Calculated properties

Task: estimate the DFT (r2SCAN) result for monoclinic BiKO₂ (C2/c).
Answer: shear modulus G 19 GPa and Young's modulus 49 GPa